First-principles data

hexagonal IrSCl (P6₃mc) by HSE06 with spin-orbit coupling where it matters, at 300 K => valence-band DOS effective mass md* from HSE06 2.96 m_e
cubic In₃Rb₃Ge₁₂Si₈ (Pm3̄n), temperature: 300 by Boltzmann equation in PET-MAD, on a structure that the potential relaxed and DFT didn't => mean lattice thermal conductivity κL at 300 K (BTE, machine learning potential) 2.27 W/mK, lattice thermal conductivity along the most conductive direction at 300 K from the Boltzmann transport equation with a machine-learned potential 2.27 W/mK, phonon thermal conductivity κph in the direction where it is lowest, from the Boltzmann equation with an ML potential at 300 K 2.27 W/mK, lattice thermal conductivity anisotropy ratio κ_max/κ_min at 300 K (BTE, machine-learned potential) 1.00, isotopically pure mean κL at 300 K (MLIP, BTE) 2.31 W/mK, average phonon linewidth-to-frequency ratio at 300 K from the Boltzmann transport equation with a machine-learned interatomic potential 1.73 %
trigonal ordered MgIn₂Se₁.₅S₂.₅ (P3m1) by r2SCAN+rVV10 => net spin moment 0.00 μB/atom
ZrTiTa4O8N4 (P-1), gap: own, wavelength: 589, thickness: 500 by r²SCAN => calculated blueshift of the optical absorption onset from the electronic band gap 0.25 eV, calculated EP at the smallest direct gap 0.15 eV, real refractive index (589 nm) 2.68, 589 nm birefringence 0.140
tetragonal AlBe₂CuS₄ (I4̄), (1 0 2) surface plane by r²SCAN => surface formation energy 0.68 J/m2
Ca4Mg13Al12 (I-43m) by r²SCAN => cell volume per atom 21.1 Å^3/atom
orthorhombic Ru₂YHoB₄ (Pmc2₁) by r²SCAN => E_f -0.67 eV atom⁻¹
triclinic ordered Sn₂SiTe₀.₅SeS₂.₅ (P1) by r2SCAN+rVV10 => shear modulus μ 12 GPa, Young's modulus (Y) 30 GPa
hexagonal hafnium monocarbide (P6₃/mmc) by r2SCAN+rVV10 => cell volume per atom 12.4 Å^3/atom
half-Heusler SnIrTa by MPB, on r2SCAN+rVV10 with the gap of HSE06 => min. pitch of two adjacent waveguides operating at 1550 nm 822 nm
hexagonal IrBa₃N₃ (P6₃/m), (0001) surface plane by r²SCAN => workfunction 2.50 eV
calcite-type gallium borate, temperature: 300 by HSE06 => BTE-predicted c-direction phonon thermal conductivity κph at 300 K in HSE06 15.85 W/mK
tetragonal Fe₂CdF₆ (P4₂/mnm), temperature: 300, grain: 50 by r2SCAN+U (remark: without scattering by spins) => largest eigenvalue of κ_lat (r2SCAN+U, phonon BTE, T = 300 K) 3.69 W/mK, r2SCAN+U BTE mean phonon thermal conductivity at 300 K neglecting phonon-isotope scattering 3.39 W/mK, lattice thermal conductivity along the a axis at 300 K from the Boltzmann transport equation with r2SCAN+U 3.22 W/mK, b-axis lattice thermal conductivity κl at T = 300 K from Boltzmann transport theory at the r²SCAN+U level 3.22 W/mK, c-axis lattice thermal conductivity at 300 K from the Boltzmann transport equation with r2SCAN+U 3.69 W/mK
orthorhombic AuSbSe (Pca2₁) by HSE06 with spin-orbit coupling => HSE06 direct–fundamental gap difference including SOC 0.20 eV, HSE06 band gap reduction due to spin-orbit coupling 0.04 eV
CaP3NOF18 (P1) by r2SCAN+rVV10 => cell volume per atom 13.8 Å^3/atom
Na6Ti7O14 (R-3) by r²SCAN => maximum atomic magnetic moment μ_max 0.56 Bohr magnetons, magnetisation μ0M 0.00 T, E(lowest non-FM order) − E(FM) -9 meV per magnetic atom